Simulation summary

Formula; Symmetry; Theory; Remark; Result
Fe3 Mo1; I4/mmm, #139; PBEsol+SOC; doubtful; "density of states N(E) averaged over approximately EF ± 0.2 eV 1.140 states/eV per atom; maximum local spin moment 0.869 μ_B; magnitude of the largest atomic orbital magnetic moment 0.031 μ_B"
Ca1 Se2 Zr1; P6_3/mmc, #194; SevenNet-l3i5 (machine-learned potential); -; lowest optical phonon frequency at Γ (imaginary shown as negative) 57.69 cm⁻¹